First-principles data

We ran r2SCAN on HfTaNi$_{2}$Ge$_{4}$ (hafnium tantalum nickel germanide) (P4mm) (remark: doubtful: the cells may be in different spin or electronic states, so their differences needn't come from the stated change) and found that its density of electronic states g(E) within roughly 0.2 eV on either side of the Fermi level is 0.758 states/eV per atom.